Simulation summary

Formula, Symmetry, Case, Functional, Remark, Result
wurtzite gallium(III) nitride, -, "aluminum dopant on a gallium site neighboring a scandium dopant on a gallium site, charge 0, atom: Al with 4 N at 1.88 to 1.91 Å, part of the defect", r2SCAN ΔSCF, "such values missed their lab check, which had only other elements", "Al 2p XPS chemical shift vs. Al on the Ga site (q = 0) -0.06 eV; Al 2p BE shift due to initial-state effects, relative to the Al-on-Ga defect at q = 0 -0.05 eV; final-state contribution to the Al 2p core-level shift relative to Al on the Ga site in charge state 0 -0.01 eV"
Mo(110)–amorphous Al2O3–Mo(110) junction with O added at an areal density of 6.2 nm⁻², -, Al atom (bonded to 4 O at 1.76 to 2.04 Å and 1 N at 1.85 Å; bonded to the added N; 2.6 Å into the amorphous Al2O3 from the electrode's outer plane) at N on O's site (1.0 Å outside the electrode's outer plane) in a stack, LAK ΔSCF on r2SCAN geometries, "atoms' shifts narrowly missed their lab check; one small model of the interface; the stack has a lower, rebuilt form; includes a wider rearrangement of the stack; atoms move off their sites; the shift's zero is unsure by a few tenths of an eV; the frozen core made Al's shifts 12% off in test molecules", Al 2p XPS peak shift toward higher binding energy relative to the mean line of defect-free a-Al2O3 at 3–5.5 Å from the metal -1.19 eV
Al2O3 on In3GaZn2O8 (both amorphous), -, Al atom (bonded to 4 O at 1.73 to 1.85 Å; 2.5 Å from the defect's centre; 5.1 Å into the amorphous Al2O3 from the interface) at an O vacancy with added F (charge +1; 5.1 Å into the amorphous Al2O3 from the interface) in a stack, r2SCAN ΔSCF on HSE06 geometries, atoms' shifts narrowly missed their lab check; one small model of the interface; the frozen core made Al's shifts 12% off in test molecules, Al 2p binding energy shift with respect to the same atom without the defect 0.67 eV
Al2SiO5 on GaN(0001), -, Al atom (bonded to 5 O at 1.75 to 1.96 Å; bonded to the added O; 2.8 Å into the amorphous Al2SiO5 from the interface at the Ga face (0001) of GaN) at a Ga dangling bond (backed by three N) with added OH (charge 0; 0.2 Å into the amorphous Al2SiO5 from the interface at the Ga face (0001) of GaN) in a stack, r2SCAN ΔSCF on HSE06 geometries, atoms' shifts narrowly missed their lab check; one small model of the interface; the frozen core made Al's shifts 12% off in test molecules, Al 2p CLS vs. mean BE inside defect-free a-Al2SiO5 -0.80 eV
monoclinic hafnia, -, "aluminum dopant on a hafnium site neighboring an indium dopant on a hafnium site, charge -2, atom: Al with 6 O at 1.85 to 2.12 Å, part of the defect", r2SCAN ΔSCF, "such values missed their lab check, which had only other elements", "Al 2p XPS chemical shift vs. Al on the Hf site (q = -1) -0.40 eV; Al 2p BE shift due to initial-state effects, relative to the Al-on-Hf defect at q = -1 -0.41 eV; final-state contribution to the Al 2p core-level shift relative to Al on the Hf site in charge state -1 0.01 eV"
C, Fd-3m, "Al on C's site next to N on C's site, charge -2, atom: Al with 1 N at 1.68 Å and 3 C at 1.78 to 1.87 Å, part of the defect", HSE06 ΔSCF on r2SCAN geometries, "such values missed their lab check, which had only other elements; one k-point can split like atoms by about 0.3 eV", Al 2p XPS chemical shift vs. Al on the C site (q = -1) -0.47 eV
Al2O3 on As-terminated In0.5Ga0.5As(001), -, "Al atom (bonded to 1 F at 1.71 Å and 4 O at 1.82 to 2.05 Å; bonded to the added F; 2.2 Å into the amorphous Al2O3 from the interface) at an As dangling bond (backed by one As, one Ga and one In) with added F (charge -1; spin moment 1 μB; 0.2 Å into the In0.5Ga0.5As from the interface) in a stack", r2SCAN ΔSCF on HSE06 geometries, atoms' shifts narrowly missed their lab check; one small model of the interface; the alloy is an ordered stand-in; the mean of any spin-split line; the passivant doesn't stay bonded at the defect; the defect has rebonded away from its first site; the frozen core made Al's shifts 12% off in test molecules, Al 2p binding energy shift with respect to the same atom without the defect -0.92 eV
rhombohedral LAO, -, "interstitial hydrogen neighboring interstitial hydrogen, charge +2, atom: Al with 6 O at 1.82 to 2.03 Å, 2.0 Å from the defect", PBEsol ΔSCF on r2SCAN geometries, "such values missed their lab check, which had only other elements", Al 2p core-level shift (CLS) referenced to the ideal bulk crystal 0.46 eV